Calculated properties

Crystal, Case, Method, Remark, Broken back-bond count per simulation cell
TiN(100) + 1.4 Cl/nm² (adsorbed on the bare surface), 0.71 nm² cell, r2SCAN+rVV10, -, 0.0
H-terminated Si(111) (one H per top Si atom) with 0.9 HF per nm² adsorbed, 1.15 nm² cell, r2SCAN+rVV10, "a rebuilt layer, which a real surface needn't reach", 1